## Sn3Si5 in #215
GGA-PBEsol results
directionally averaged hole effective mass (harmonic mean): 0.158 m0
VRH shear modulus G: 41.88 GPa
VRH Young's modulus: 104.3 GPa
elastic stiffness constant C11: 108.7 GPa
elastic stiffness constant C12: 48.03 GPa

## NbTaLiNaO6 in #5, -1% biaxial strain parallel to (100)
GGA-PBE results
directionally averaged hole effective mass (harmonic mean): 2.012 m0
strain energy: 1.482 meV per atom
average in-plane normal stress (+ tensile, − compressive): -1.463 GPa

## SnSSe in Cc, +1.6% uniaxial strain along [010]
LDA results
remark: doubtful
directionally averaged hole effective mass (harmonic mean): 0.516 m0

## h-boron nitride
GFN1-xTB (tight binding) results
remark: doubtful
directionally averaged hole effective mass (harmonic mean): 1.249 m0

## calcite LuBO3 in R-3c, +2% biaxial strain in the (0001) plane, other dimensions held
r2SCAN+D3(BJ) results
directionally averaged hole effective mass (harmonic mean): 1.401 m0

## TiGe3O8 in #71
vdW-DF-cx results
directionally averaged hole effective mass (harmonic mean): 1.500 m0

## PdK2C2 in #164, -2.25% biaxial strain parallel to (10-10)
r²SCAN results
remark: doubtful
directionally averaged hole effective mass (harmonic mean): 0.671 m0

## GaZn2AgO4 in #10
GGA-PBEsol results
directionally averaged hole effective mass (harmonic mean): 0.594 m0

## SrCdSn2O6 in R3
GGA-PBEsol results
directionally averaged hole effective mass (harmonic mean): 2.165 m0

## Ti2PbBaO6 in #6
GGA-PBEsol results
directionally averaged hole effective mass (harmonic mean): 0.601 m0

## RbBr (rubidium bromide) in #225, using the RbI cell parameters
LDA results
directionally averaged hole effective mass (harmonic mean): 1.465 m0

## Ga2InScO6 in #146
r²SCAN results
remark: doubtful
directionally averaged hole effective mass (harmonic mean): 1.983 m0

## SnZrBa2O6 in #123, -2% [001] uniaxial strain
GGA-PBE results
directionally averaged hole effective mass (harmonic mean): 1.134 m0

## TiFe2PbO6 in #146
GGA-PBEsol results
remark: doubtful
directionally averaged hole effective mass (harmonic mean): 3.958 m0

## Ga6PAs5 in #156, +1.2% biaxial strain parallel to (10-10)
r²SCAN results
directionally averaged hole effective mass (harmonic mean): 0.148 m0
strain energy: 3.111 meV per atom
average in-plane normal stress (+ tensile, − compressive): 1.935 GPa

## FeBi2ScO6 in #146
r²SCAN results
remark: not the ground state; doubtful
directionally averaged hole effective mass (harmonic mean): 1.616 m0

## Cd2Sb2O7 in Fd-3m
GGA-PBEsol results
remark: doubtful: the differences between the cells may be largely numerical noise or rounding
directionally averaged hole effective mass (harmonic mean): 2.839 m0

## GeC (germanium carbide) in #166, P = 4.5 GPa
GLLB-SC results
directionally averaged hole effective mass (harmonic mean): 0.858 m0

## HfSiC2 in #186
GGA-PBE results
directionally averaged hole effective mass (harmonic mean): 0.417 m0

## HgMgSe2 in #6
LDA results
directionally averaged hole effective mass (harmonic mean): 0.471 m0

## pyrite-type titanium dioxide, P = 8 GPa
optB88-vdW results
directionally averaged hole effective mass (harmonic mean): 0.750 m0
experiment: TiO2 (anatase, I41/amd) at ambient pressure: hole mass 0.8 m_e (298 K)

## Ti4PdPt3Sn4 in P-43m, +2.25% shear strain between [110] and [001]
SCAN results
directionally averaged hole effective mass (harmonic mean): 0.741 m0

## Ta2NaLiO6 in #146
GGA-PBEsol results
remark: doubtful
directionally averaged hole effective mass (harmonic mean): 2.601 m0

## InSc2N3 in #123
GGA-PBEsol results
remark: doubtful: the gap is so narrow that the bands may be inverted
directionally averaged hole effective mass (harmonic mean): 0.506 m0

## W2SSe3, sheet, +3% uniaxial strain in its plane, at right angles to a shortest lattice vector, other dimensions held
SCAN results
directionally averaged hole effective mass (harmonic mean): 0.374 m0
strain energy: 10.82 meV per atom
2D uniaxial stress σ (positive in tension): 3.740 N/m

## Cr2CuK3O8 in #164, using the K3NaCr2O8 cell parameters
PBE+U results
remark: doubtful
directionally averaged hole effective mass (harmonic mean): 8.315 m0

## H12CuSnN2O6 in P-1, -1.5% biaxial strain in the (100) plane
rev-vdW-DF2 results
remark: doubtful
directionally averaged hole effective mass (harmonic mean): 2.921 m0

## PtTiS4 in #10, using the ZrPtS4 cell parameters
GGA-PBE results
remark: doubtful: the gap is so narrow that the bands may be inverted
directionally averaged hole effective mass (harmonic mean): 0.586 m0

## 6H-silicon carbide, -1.6% biaxial strain parallel to (0001)
GGA-PBEsol results
directionally averaged hole effective mass (harmonic mean): 0.725 m0
experiment: unstrained SiC (6H, P63mc): hole mass 1 m_e

## cubic strontium titanate, +1.5% [111] uniaxial strain
GGA-PBE results
directionally averaged hole effective mass (harmonic mean): 1.182 m0
strain energy: 2.164 meV per atom
uniaxial stress σ (positive in tension): 3.944 GPa

## Cu3AsSe3 in #161
r²SCAN results
directionally averaged hole effective mass (harmonic mean): 0.851 m0

## K3B2Nb3O12 in P31m, +1.6% biaxial strain in the (0001) plane
GGA-PBEsol results
remark: doubtful
directionally averaged hole effective mass (harmonic mean): 2.077 m0
strain energy: 6.721 meV per atom